## amorphous In-Ga-Zn oxide (In:Ga:Zn = 1:1:4), metal with a share of the trapped electrons at an O vacancy holding one H (charge -1; with two electrons trapped on metals)
HSE06 on r2SCAN geometries results
remark: such values missed their lab check; a learned potential made the glass; most sites may ionize in a larger cell; some sites include a lasting rearrangement of the glass; most sites are probably less stable than at charge +1
size of the quadrupole coupling C_Q of ⁶⁷Zn (mean over 14 sites where that is Zn): 25.9 MHz
size of the quadrupole coupling C_Q of ⁶⁷Zn (lowest of 14 sites where that is Zn): 12.7 MHz
size of the quadrupole coupling C_Q of ⁶⁷Zn (highest of 14 sites where that is Zn): 44.8 MHz
scatter (1σ) of the size of the quadrupole coupling C_Q of ⁶⁷Zn (over 14 sites where that is Zn): 11.4 MHz
size of the quadrupole coupling C_Q of ⁶⁷Zn (mean over the 9 sites where it's bonded to 3 O): 21.2 MHz

## amorphous indium zinc oxide with an atomic In:Zn ratio of 1:2, nearest metal to an H on metal at an O vacancy holding one H (charge -1; with two electrons trapped on metals)
r²SCAN results
remark: such values missed their lab check; a learned potential made the glass; most sites may ionize in a larger cell; some sites include a lasting rearrangement of the glass; most sites are probably less stable than at charge +1
size of the quadrupole coupling C_Q of ⁶⁷Zn (mean over 23 sites where that is Zn): 16.4 MHz
size of the quadrupole coupling C_Q of ⁶⁷Zn (lowest of 23 sites where that is Zn): 8.7 MHz
size of the quadrupole coupling C_Q of ⁶⁷Zn (highest of 23 sites where that is Zn): 24.1 MHz
scatter (1σ) of the size of the quadrupole coupling C_Q of ⁶⁷Zn (over 23 sites where that is Zn): 4.1 MHz
size of the quadrupole coupling C_Q of ⁶⁷Zn (mean over the 17 sites where it's bonded to 3 O and 1 H): 17.4 MHz
size of the quadrupole coupling C_Q of ⁶⁷Zn (mean over the 6 sites where it's bonded to 4 O and 1 H): 13.6 MHz

## amorphous phase of In-Ga-Zn-O with 1:1:2 cation stoichiometry, metal with a share of the trapped electrons at an O vacancy (charge 0)
r²SCAN results
remark: such values missed their lab check; a learned potential made the glass; some sites may ionize in a larger cell; some sites include a lasting rearrangement of the glass
size of the quadrupole coupling C_Q of ⁶⁷Zn (mean over 10 sites where that is Zn): 19.0 MHz
size of the quadrupole coupling C_Q of ⁶⁷Zn (lowest of 10 sites where that is Zn): 8.9 MHz
size of the quadrupole coupling C_Q of ⁶⁷Zn (highest of 10 sites where that is Zn): 39.1 MHz
scatter (1σ) of the size of the quadrupole coupling C_Q of ⁶⁷Zn (over 10 sites where that is Zn): 10.5 MHz

## amorphous In-Ga-Zn oxide (In:Ga:Zn = 5:1:3), nearest metal to an H on metal at an O vacancy holding one H (charge +1)
r²SCAN results
remark: such values missed their lab check; a learned potential made the glass; some sites include a lasting rearrangement of the glass
size of the quadrupole coupling C_Q of ⁶⁷Zn (mean over 6 sites where that is Zn): 20.4 MHz
size of the quadrupole coupling C_Q of ⁶⁷Zn (lowest of 6 sites where that is Zn): 12.1 MHz
size of the quadrupole coupling C_Q of ⁶⁷Zn (highest of 6 sites where that is Zn): 38.4 MHz
scatter (1σ) of the size of the quadrupole coupling C_Q of ⁶⁷Zn (over 6 sites where that is Zn): 9.7 MHz

## amorphous In-Zn oxide (In:Zn = 1:3), nearest metal to an H on metal at an O vacancy holding two H (charge 0)
r²SCAN results
remark: such values missed their lab check; a learned potential made the glass; some sites include a lasting rearrangement of the glass
size of the quadrupole coupling C_Q of ⁶⁷Zn (mean over 11 sites where that is Zn): 17.7 MHz
size of the quadrupole coupling C_Q of ⁶⁷Zn (lowest of 11 sites where that is Zn): 8.1 MHz
size of the quadrupole coupling C_Q of ⁶⁷Zn (highest of 11 sites where that is Zn): 30.3 MHz
scatter (1σ) of the size of the quadrupole coupling C_Q of ⁶⁷Zn (over 11 sites where that is Zn): 5.7 MHz

## amorphous indium zinc oxide with an atomic In:Zn ratio of 2:1, metal with a share of the trapped electrons at an O vacancy holding one H (charge -1; with two electrons trapped on metals)
r²SCAN results
remark: such values missed their lab check; a learned potential made the glass; most sites may ionize in a larger cell; some sites aren't minima in HSE06; some sites include a lasting rearrangement of the glass; most sites are probably less stable than at charge +1
size of the quadrupole coupling C_Q of ⁶⁷Zn (mean over 5 sites where that is Zn): 20.3 MHz
size of the quadrupole coupling C_Q of ⁶⁷Zn (lowest of 5 sites where that is Zn): 10.8 MHz
size of the quadrupole coupling C_Q of ⁶⁷Zn (highest of 5 sites where that is Zn): 29.0 MHz
scatter (1σ) of the size of the quadrupole coupling C_Q of ⁶⁷Zn (over 5 sites where that is Zn): 8.2 MHz

## amorphous phase of In-Ga-Zn-O with 1:3:6 cation stoichiometry, metal atom (of those within 4 Å) whose 1s level changes most at interstitial H (charge +1)
HSE06 on r2SCAN geometries results
remark: such values missed their lab check; a learned potential made the glass; some sites aren't minima in HSE06; some sites include a lasting rearrangement of the glass
size of the quadrupole coupling C_Q of ⁶⁷Zn (mean over 22 sites where that is Zn): 30.6 MHz
size of the quadrupole coupling C_Q of ⁶⁷Zn (lowest of 22 sites where that is Zn): 2.8 MHz
size of the quadrupole coupling C_Q of ⁶⁷Zn (highest of 22 sites where that is Zn): 55.6 MHz
scatter (1σ) of the size of the quadrupole coupling C_Q of ⁶⁷Zn (over 22 sites where that is Zn): 14.4 MHz
size of the quadrupole coupling C_Q of ⁶⁷Zn (mean over the 4 sites where it's bonded to 3 O): 54.5 MHz
size of the quadrupole coupling C_Q of ⁶⁷Zn (mean over the 15 sites where it's bonded to 4 O): 27.2 MHz

## amorphous gallium zinc oxide with an atomic Ga:Zn ratio of 1:2, metal atom (of those within 4 Å) whose 1s level changes most at interstitial H (charge +1)
LAK on r2SCAN geometries results
remark: such values missed their lab check; a learned potential made the glass; some sites include a lasting rearrangement of the glass
size of the quadrupole coupling C_Q of ⁶⁷Zn (mean over 17 sites where that is Zn): 25.4 MHz
size of the quadrupole coupling C_Q of ⁶⁷Zn (lowest of 17 sites where that is Zn): 7.9 MHz
size of the quadrupole coupling C_Q of ⁶⁷Zn (highest of 17 sites where that is Zn): 50.7 MHz
scatter (1σ) of the size of the quadrupole coupling C_Q of ⁶⁷Zn (over 17 sites where that is Zn): 10.0 MHz

## amorphous Ga-Zn oxide (Ga:Zn = 1:1), nearest metal to an H on metal at interstitial H (charge -1)
HSE06 on r2SCAN geometries results
remark: such values missed their lab check; a learned potential made the glass; some sites aren't minima in HSE06; some sites include a lasting rearrangement of the glass; most sites probably have a lower form
size of the quadrupole coupling C_Q of ⁶⁷Zn (mean over 25 sites where that is Zn): 23.8 MHz
size of the quadrupole coupling C_Q of ⁶⁷Zn (lowest of 25 sites where that is Zn): 13.3 MHz
size of the quadrupole coupling C_Q of ⁶⁷Zn (highest of 25 sites where that is Zn): 35.7 MHz
scatter (1σ) of the size of the quadrupole coupling C_Q of ⁶⁷Zn (over 25 sites where that is Zn): 6.0 MHz
size of the quadrupole coupling C_Q of ⁶⁷Zn (mean over the 17 sites where it's bonded to 3 O and 1 H): 24.5 MHz
size of the quadrupole coupling C_Q of ⁶⁷Zn (mean over the 8 sites where it's bonded to 4 O and 1 H): 22.1 MHz

## amorphous phase of In-Ga-Zn-O with 4:1:1 cation stoichiometry, metal atom (of those within 4 Å) whose 1s level changes most at interstitial H (charge +1)
HSE06 on r2SCAN geometries results
remark: such values missed their lab check; a learned potential made the glass; some sites include a lasting rearrangement of the glass
size of the quadrupole coupling C_Q of ⁶⁷Zn (mean over 4 sites where that is Zn): 24.5 MHz
size of the quadrupole coupling C_Q of ⁶⁷Zn (lowest of 4 sites where that is Zn): 14.9 MHz
size of the quadrupole coupling C_Q of ⁶⁷Zn (highest of 4 sites where that is Zn): 30.2 MHz
scatter (1σ) of the size of the quadrupole coupling C_Q of ⁶⁷Zn (over 4 sites where that is Zn): 6.8 MHz